First-principles data

| Formula | Symmetry | System | Theory | Remark | Result |
|---|---|---|---|---|---|
| PdCo | P-6m2 | substitutional Al on the Co site (next to 9 Co and 3 Pd), 6.25% Al | GGA-PBEsol | - | a-axis length 2.652 angstrom; c 16.82 angstrom; average bond length at the dopant site (12 nearest neighbors) 2.587 angstrom; relative variation of the volume per atom 0.427 % |
| Al3GaP2Sb2 | Cm | substitutional Se on the P site (next to 2 Al and 2 Ga), 1 in 12 | r2SCAN meta-GGA | - | a-axis length 13.57 angstrom; b lattice parameter 4.164 angstrom; c 7.114 angstrom; average bond length at the dopant site (4 nearest neighbors) 2.577 angstrom; relative variation of the volume per atom 0.882 % |
| Hf3NbMo2N6 | R3 | - | r2SCAN meta-GGA | - | a-axis length 5.159 angstrom; c 17.32 angstrom |
| Ir3Fe | P4/mmm | substitutional Mo on the Ir site (site 1 of 2), 1 in 24 | GGA-PBEsol | - | a-axis length 3.765 angstrom; c 3.773 angstrom; average bond length at the dopant site (12 nearest neighbors) 2.661 angstrom; relative variation of the volume per atom 0.050 % |
| CuPt5PdCo4Fe | Pm | - | r2SCAN meta-GGA | doubtful: the k-mesh, or the interpolation on it, may be too coarse | a-axis length 5.431 angstrom; b lattice parameter 2.709 angstrom |
| ordered CuS0.5Te0.5 | P4mm | substitutional Br on the S site, 12.5% Br | r2SCAN+D3(BJ) | - | a-axis length 3.732 angstrom; c 5.608 angstrom; average bond length at the dopant site (4 nearest neighbors) 2.524 angstrom; relative variation of the volume per atom 2.304 % |
| AuTi10Sb5 | C2 | - | r2SCAN meta-GGA | - | a-axis length 11.77 angstrom; b lattice parameter 10.50 angstrom; c 5.317 angstrom |
| nickel cobalt sulfide | I4_1/amd | - | r2SCAN meta-GGA | - | a-axis length 6.571 angstrom; c 9.297 angstrom |
| Co5B2Si | Fmmm | substitutional Fe on the Co site (3-fold site), 1 in 20 | r2SCAN meta-GGA | - | a-axis length 7.775 angstrom; b lattice parameter 7.791 angstrom; c 9.780 angstrom; average bond length at the dopant site (3 nearest neighbors) 2.108 angstrom; relative variation of the volume per atom 0.166 % |
| Co3ZrB2 | R-3m | substitutional Ti on the Zr site (site 1 of 2), 1 in 6 | r2SCAN meta-GGA | - | a-axis length 8.327 angstrom; c 8.933 angstrom; average bond length at the dopant site (20 nearest neighbors) 2.877 angstrom; relative variation of the volume per atom -1.096 % |
| VMo2WTe8 | P-6m2 | substitutional Nb on the W site, 1 in 4 | r2SCAN+rVV10 | - | a-axis length 3.565 angstrom; c 28.18 angstrom; average bond length at the dopant site (6 nearest neighbors) 2.778 angstrom; relative variation of the volume per atom 0.299 % |
| molybdenum diphosphide | Cmc2_1 | substitutional As on the Mo site, 25% As | r2SCAN meta-GGA | - | a-axis length 3.296 angstrom; b lattice parameter 11.46 angstrom; c 5.054 angstrom; average bond length at the dopant site (7 nearest neighbors) 2.721 angstrom; relative variation of the volume per atom 7.804 % |
| Zr2Al4C5 | C2/m | - | r2SCAN meta-GGA | - | a-axis length 5.790 angstrom; b lattice parameter 3.343 angstrom; c 13.81 angstrom |
| Pb3HfZr2O9 | P3m1 | Sn substituting for Pb (site 3 of 3), 1 in 9 | r2SCAN meta-GGA | - | a-axis length 5.886 angstrom; c 7.312 angstrom; average bond length at the dopant site (3 nearest neighbors) 2.204 angstrom; relative variation of the volume per atom 0.018 % |
| GaCa4P | P4/mmm | - | r2SCAN meta-GGA | - | a-axis length 5.040 angstrom; c 7.032 angstrom |
| MgHg2SSe2 | Cmc21 | - | r2SCAN meta-GGA | - | a-axis length 12.76 angstrom; b lattice parameter 7.345 angstrom; c 6.944 angstrom |
| Ge2AlTaO6 | - | substitutional Cu on the Ge site in a sheet, 1 in 6 | r2SCAN meta-GGA | - | a-axis length 4.999 angstrom; separation of the outermost nuclei along the surface normal 4.080 angstrom; average bond length at the dopant site (3 nearest neighbors) 1.902 angstrom; relative change in area per atom 1.426 % |
| Zr4P3S | R-3m | substitutional Hf on the Zr site (next to 6 P), 1 in 16 | r2SCAN meta-GGA | doubtful: the cells may differ in a second way, such as a distortion that only some of them made, so their differences needn't come from the stated change | a-axis length 3.732 angstrom; c 36.84 angstrom; relative variation of the volume per atom -0.188 % |
| Ti3MnFe2 | P4/mmm | - | r2SCAN meta-GGA | - | a-axis length 2.950 angstrom; c 8.913 angstrom |
| ScPdIn2 | Cmcm | - | r2SCAN meta-GGA | - | a-axis length 4.375 angstrom; b lattice parameter 10.28 angstrom; c 7.308 angstrom; ρ_calc 7.700 g/cm^3; average nearest-neighbor distance 2.742 angstrom; minimum nearest-neighbour distance 2.701 angstrom |
| rock-salt tin(II) selenide | - | substitutional Re on the Sn site, 1 in 16 | r2SCAN meta-GGA | - | a-axis length 5.976 angstrom; average bond length at the dopant site (6 nearest neighbors) 2.606 angstrom; relative variation of the volume per atom -2.299 % |
| Sc2GeTe | R3m | substitutional Sb on the Te site, 1 in 7 | r2SCAN meta-GGA | - | a-axis length 4.029 angstrom; c 20.16 angstrom; average bond length at the dopant site (6 nearest neighbors) 2.995 angstrom; relative variation of the volume per atom -0.108 % |
| AlHf3N | Cmcm | substitutional F on the N site, 1 in 6 | r2SCAN meta-GGA | - | a-axis length 3.326 angstrom; b lattice parameter 11.33 angstrom; c 8.869 angstrom; average bond length at the dopant site (6 nearest neighbors) 2.375 angstrom; relative variation of the volume per atom 0.586 % |
| SnGa3Zn4La2 | C222 | substitutional Zr on the La site, 1 in 6 | r2SCAN meta-GGA | - | a-axis length 6.096 angstrom; b lattice parameter 6.083 angstrom; c 10.72 angstrom; average bond length at the dopant site (17 nearest neighbors) 3.351 angstrom; relative variation of the volume per atom -2.509 % |